Calculated properties

Compound; Space group; Case; Theory; Remark; Substitution energy E_sub [eV]
rock-salt hafnium(IV) carbide; -; point defect Bi_Hf, 1 in 16; vdW-DF3-opt1; -; 8.10
Cd6STe5; C222, no. 21; point defect Sb_Te (site 1 of 3), 1 in 20; PET-OMat-S (machine-learned potential); -; 1.27
Ag3PSe4; Pmn21, no. 31; point defect Te_P, 1 in 4; DFT-HSE06; -; 1.72
Heusler FeCo2Ge; Fm-3m, no. 225; point defect Cu_Fe, 1 in 8; DFT-r2SCAN; -; 0.90
Sc5C; R-3m; B substituting for C, 1 in 4; TM; doubtful: it includes the strain energy of another functional's geometry; 1.66
Sc8As3SeS4; R-3m, no. 166; point defect Te_S (site 1 of 2), 1 in 8; r2SCAN+SOC; -; 2.38
calcium difluoride (CaF2); Fm-3m, no. 225; point defect Ti_Ca, 1 in 16; DFT-HSE06; -; 2.61
nickel monosilicide (NiSi); Pmmn, no. 59; point defect Ga_Ni, 1 in 16; N12; -; 2.74
TaMoN; P4/nmm; Zr substituting for Ta, 1 in 8; r2SCAN+SOC; -; -1.30
C14 TaCo2; -; point defect Hf_Co (site 1 of 2), 1 in 24; DFT-HSE06; doubtful: it includes the strain energy of another functional's geometry; -0.01
Sr2Ag4SbAs3; C222; P substituting for As (8-fold site), 1 in 9; BEEF-vdW; doubtful: it includes the strain energy of another functional's geometry; 0.40
cuprous hexafluoroantimonate (CuSbF6); Fm-3m, no. 225; point defect Ge_Sb, 1 in 4; DFT-r2SCAN; -; -0.82
Ta3Al2C; P4132, no. 213; point defect S_C, 1 in 4; DFT-HSE06; doubtful: it includes the strain energy of another functional's geometry; 0.69
Ag2In2SSe3; C2, no. 5; point defect Sb_S, 1 in 4; DFT (LDA); doubtful: it includes the strain energy of another functional's geometry; 1.70
In3Ga5Sb8; P3m1, no. 156; point defect Cd_Ga (site 1 of 5), 1 in 15; r2SCAN+rVV10; -; 0.35
Hf2Zr2N3; P-1, no. 2; point defect O_N (next to 2 Hf and 4 Zr), 1 in 12; DFT-HSE06; doubtful: it includes the strain energy of another functional's geometry; -1.20